Q: What does r²SCAN+rVV10 give for an orthorhombic CuSe2(010)/tetragonal Ba3SiO5(112) stack (remark: this method failed a lab check: work of separation)?
A: The work of separation (WoS) is 0.48 J/m².

Task: estimate the r²SCAN with HSE06 band edges result for TiCu2Al on GaAs(001) (remark: this method failed its lab check).
Answer: n-type Schottky barrier 0.26 eV and p-type Schottky barrier 0.96 eV

Task: estimate the r²SCAN with HSE06's opening result for SiO2(amorphous)/HfO2(largely crystalline) with a layer of GdO_x containing 10.9×10¹⁴ cations/cm² (remark: a learned potential made the glass; this method failed its lab check; 4f levels left out).
Answer: computed slab Eg 4.870 eV

Task: estimate the r²SCAN+rVV10 with HSE06 band edges result for the Cu(110)/h-BN monolayer contact.
Answer: n-type Schottky barrier 2.359 eV and p-type Schottky barrier 3.262 eV